crystal	space group	theory	V/N [Å³ per atom]
Cu2TlAlS4	I-42m	LDA	20
Hg$_{2}$SnGeAs$_{2}$P$_{2}$	C2	LDA	24